Simulation summary

Ba$_{4}$SnPbO$_{8}$ (P2/m) / DFT (PBE) / ε$_{s}$ 20
RbKNiF$_{6}$ (F-43m) / DFT (PBEsol) / ε$_{s}$ 6
KYOS (Pmm2) / DFT (PBEsol) / ε$_{s}$ 7
NaInO$_{2}$ (R-3m) / DFT (PBEsol) / ε$_{s}$ 10
MgZnCdO$_{3}$ (Cm) / DFT (r2SCAN) (remark: doubtful) / ε$_{s}$ 8
SnGe$_{2}$N$_{4}$ (P2$_{1}$/m) / DFT (r2SCAN) / ε$_{s}$ 11
ordered Mg$_{0.5}$Zn$_{0.5}$S$_{0.5}$Se$_{0.5}$ (Cm) / DFT (PBE) / ε$_{s}$ 9
ordered Hf$_{0.5}$Zr$_{0.5}$NBr (Pmm2) / PBE+D3(BJ) / ε$_{s}$ 16
NaNbO$_{3}$ (R3c) / DFT (r2SCAN) / ε$_{s}$ 39 [experiment: NaNbO3 (Pbcm): static permittivity = 600 (single crystal)]
LiCaH$_{3}$ (Pm-3m) / DFT (LDA) (remark: doubtful) / ε$_{s}$ 21
Mg$_{2}$PBr (P-6m2) / DFT (PBEsol) (remark: doubtful) / ε$_{s}$ 12
ordered Mg$_{0.75}$Zn$_{0.25}$Se (Cmmm) / DFT (PBEsol) (remark: doubtful) / ε$_{s}$ 30
Lu$_{2}$ScAlO$_{6}$ (R3) / DFT (PBEsol) / ε$_{s}$ 17
ordered Na$_{0.75}$Li$_{0.25}$Br (P-43m) / DFT (PBE) / ε$_{s}$ 4
ordered Mg$_{0.8}$Zn$_{0.2}$O (I4/mmm) / DFT (PBEsol) / ε$_{s}$ 12
Sr2HfTiO6 (I4/m) / DFT (LDA) / ε$_{s}$ 50 [experiment: SrHf0.5Ti0.5O3 (alloy): static permittivity = 62.8 (epitaxial film, grown at 750 °C)]
GaAlO$_{3}$ (R32) / DFT (PBE) / ε$_{s}$ 14
Rb$_{2}$HfF$_{6}$ (P-3m1) / DFT (PBE) / ε$_{s}$ 10
CuAu-ordered Al$_{0.5}$Ga$_{0.5}$N (P-4m2) / DFT (r2SCAN) / ε$_{s}$ 9
ordered Na$_{0.25}$Li$_{0.75}$F (Pm-3m) / DFT (r2SCAN) / ε$_{s}$ 19
Cs2Rb3KBr6 (Cmmm) / DFT (PBE) / ε$_{s}$ 12
MgZn3O4 (Pm-3m) / DFT (PBEsol) / ε$_{s}$ 20
ordered Mg$_{2}$Sn$_{0.5}$Si$_{0.5}$O$_{4}$ (F-43m) / DFT (PBEsol) / ε$_{s}$ 10
ordered ZnTe$_{0.5}$Se$_{0.5}$ (P-4m2) / DFT (PBEsol) (remark: doubtful) / ε$_{s}$ 11